{"formula": "In2GaAs2Sb", "sg": "P3m1, #156", "case": "+1.6% [0001] uniaxial strain", "xc": "TM", "N(E) within ~0.2 eV of E_F [states/eV per atom]": 0.058, "strain energy [meV per atom]": 1.892, "uniaxial stress (tension positive) [GPa]": 1.393}
{"formula": "CaMgPd2Si2", "sg": "P-3m1", "case": "on the lattice of CaMgPd2Ga2", "xc": "WC", "N(E) within ~0.2 eV of E_F [states/eV per atom]": 0.425}
{"formula": "AgSb", "sg": "Amm2, #38", "xc": "MS-PBEl", "N(E) within ~0.2 eV of E_F [states/eV per atom]": 0.478}
{"formula": "CsCl-type CoHf", "case": "fixed CoIn cell", "xc": "DFT (LDA)", "N(E) within ~0.2 eV of E_F [states/eV per atom]": 0.972, "Fermi-surface average of v_F [10⁵ m/s]": 4.490, "electron spin polarization in an energy window around E_F [%]": -4.29, "largest on-site spin moment [Bohr magnetons]": 0.150}
{"formula": "TiCoCuAl", "sg": "Pmm2, #25", "xc": "SOGGA", "N(E) within ~0.2 eV of E_F [states/eV per atom]": 0.738, "Fermi-surface average of v_F [10⁵ m/s]": 3.180}
{"formula": "BaLaZn2Si2", "sg": "P-3m1, #164", "case": "-2% biaxial strain parallel to (0001)", "xc": "DFT-PBEsol", "N(E) within ~0.2 eV of E_F [states/eV per atom]": 0.635, "strain energy [meV per atom]": 9.354, "average in-plane stress (tensile positive) [GPa]": -3.262}
{"formula": "TaNi4Cu", "sg": "F-43m, #216", "xc": "WC", "N(E) within ~0.2 eV of E_F [states/eV per atom]": 0.676}
{"formula": "Ta2IrPtCu2Al2", "sg": "P-4m2, #115", "case": "fixed Zr2IrPtCu2Al2 cell", "xc": "DFT-HSE06", "N(E) within ~0.2 eV of E_F [states/eV per atom]": 0.336}
{"formula": "Zr3Mo", "sg": "Cmmm, #65", "case": "fixed Ta3Mo cell", "xc": "DFT-r2SCAN", "N(E) within ~0.2 eV of E_F [states/eV per atom]": 0.967}
{"formula": "Ba2CuPtGe6", "sg": "Amm2, #38", "xc": "rev-vdW-DF2", "N(E) within ~0.2 eV of E_F [states/eV per atom]": 0.340}
{"formula": "BaMgCu2P2", "sg": "P-3m1, #164", "case": "(11-20)-plane biaxial strain: +1%, cell clamped out of plane", "xc": "DFT-r2SCAN", "N(E) within ~0.2 eV of E_F [states/eV per atom]": 0.084, "strain energy [meV per atom]": 2.077, "average in-plane stress (tensile positive) [GPa]": 1.728}
{"formula": "Mg2YSi2", "sg": "I4/mmm, #139", "xc": "DFT-r2SCAN", "N(E) within ~0.2 eV of E_F [states/eV per atom]": 0.401, "direction-averaged ω_p [eV]": 4.989, "Drude plasma frequency for light polarized in the basal plane [eV]": 4.315, "free-carrier plasma energy in the c direction [eV]": 6.117, "bulk resistivity × MFP, directional mean [10⁻¹⁶ Ω m²]": 14.62, "ab-plane ρ × λ [10⁻¹⁶ Ω m²]": 18.85}
{"formula": "Ca2AuZn2", "sg": "Immm, #71", "xc": "HISS", "N(E) within ~0.2 eV of E_F [states/eV per atom]": 0.469}
{"formula": "ScPo", "sg": "P6_3/mmc, #194", "xc": "optB88-vdW", "N(E) within ~0.2 eV of E_F [states/eV per atom]": 0.967}
{"formula": "Zr2VB4", "sg": "Immm, #71", "xc": "optB88-vdW", "N(E) within ~0.2 eV of E_F [states/eV per atom]": 0.452}
{"formula": "1T-TaS2", "case": "+2.4% [11-20] uniaxial strain", "xc": "DFT (LDA)", "N(E) within ~0.2 eV of E_F [states/eV per atom]": 0.553, "Fermi-surface average of v_F [10⁵ m/s]": 4.927}
{"formula": "Y2SnS", "sg": "R-3m, #166", "case": "fixed Y2GeS cell", "xc": "WC", "N(E) within ~0.2 eV of E_F [states/eV per atom]": 0.496, "Fermi-surface average of v_F [10⁵ m/s]": 3.632}
{"formula": "NbAuAl2", "sg": "P4/mmm, #123", "xc": "MS0", "N(E) within ~0.2 eV of E_F [states/eV per atom]": 0.351, "Fermi-surface average of v_F [10⁵ m/s]": 4.910}
{"formula": "NbW4Mo", "sg": "C2/m, #12", "xc": "TPSS", "N(E) within ~0.2 eV of E_F [states/eV per atom]": 0.400}
{"formula": "Zr2WN3", "sg": "Immm, #71", "xc": "DFT (LDA)", "N(E) within ~0.2 eV of E_F [states/eV per atom]": 0.389}
{"formula": "Mo4VRu", "sg": "P4/mmm, #123", "xc": "DFT-r2SCAN", "N(E) within ~0.2 eV of E_F [states/eV per atom]": 0.864, "direction-averaged ω_p [eV]": 4.425, "Drude plasma frequency for light polarized in the basal plane [eV]": 4.793, "free-carrier plasma energy in the c direction [eV]": 3.575, "bulk resistivity × MFP, directional mean [10⁻¹⁶ Ω m²]": 10.17, "ab-plane ρ × λ [10⁻¹⁶ Ω m²]": 8.656}
{"formula": "Ga2SbS4", "sg": "I4/m, #87", "xc": "DFT-PBEsol", "remark": "doubtful: a missing or small moment may come from starting with too little spin, or none", "N(E) within ~0.2 eV of E_F [states/eV per atom]": 0.585}
{"formula": "AgPbBi", "sg": "C2/m", "xc": "AM05", "remark": "doubtful: the cells may differ in a second way, such as a distortion that only some of them made, so their differences needn't come from the stated change", "N(E) within ~0.2 eV of E_F [states/eV per atom]": 0.313}
{"formula": "ordered Sn0.5Ge1.5C", "sg": "Cm, #8", "case": "at 2 GPa", "xc": "mBEEF", "N(E) within ~0.2 eV of E_F [states/eV per atom]": 0.279}
{"formula": "Ir3Zn", "sg": "P4/mmm, #123", "xc": "r2SCAN+SOC", "N(E) within ~0.2 eV of E_F [states/eV per atom]": 0.669}
{"formula": "La3In2", "sg": "I4/mmm, #139", "xc": "DFT-r2SCAN", "remark": "doubtful: it relaxed to a cell whose proportions differ from the given one's by over 8%", "N(E) within ~0.2 eV of E_F [states/eV per atom]": 1.255, "elastic stiffness coefficient c11 [GPa]": 42.20, "elastic stiffness coefficient c12 [GPa]": 44.31, "elastic stiffness coefficient c13 [GPa]": 33.18, "elastic stiffness coefficient c33 [GPa]": 36.97, "elastic stiffness coefficient c44 [GPa]": 15.29}
{"formula": "Hf3NbCN3", "sg": "Pmmm, #47", "xc": "MS0", "N(E) within ~0.2 eV of E_F [states/eV per atom]": 0.287}
{"formula": "Y2IrIn", "sg": "P4/mmm, #123", "xc": "BEEF-vdW", "N(E) within ~0.2 eV of E_F [states/eV per atom]": 0.606}
{"formula": "TaMoZnPt", "sg": "Pmmm", "xc": "optB88-vdW", "N(E) within ~0.2 eV of E_F [states/eV per atom]": 0.777, "Fermi-surface average of v_F [10⁵ m/s]": 3.847}
{"formula": "Rh2Sb", "sg": "Fm-3m", "xc": "DFT-HSE06", "N(E) within ~0.2 eV of E_F [states/eV per atom]": 0.308, "Fermi-surface average of v_F [10⁵ m/s]": 9.841}
{"formula": "CaMn2P2", "sg": "P-3m1, #164", "xc": "HSEsol", "remark": "doubtful: it relaxed to a cell whose proportions differ from the given one's by over 8%", "N(E) within ~0.2 eV of E_F [states/eV per atom]": 0.059, "electron spin polarization in an energy window around E_F [%]": -38.42, "largest on-site spin moment [Bohr magnetons]": 4.482}
{"formula": "Rh2Cu3", "sg": "I4/mmm", "xc": "DFT-HSE06", "N(E) within ~0.2 eV of E_F [states/eV per atom]": 0.487, "electron spin polarization in an energy window around E_F [%]": -42.93, "largest on-site spin moment [Bohr magnetons]": 1.173}